Within LAK, LaLuW3O12 (Cc) (remark: doubtful: it includes the strain energy of another functional's geometry) is found to have a formation energy from the elements of -2.94 eV/atom.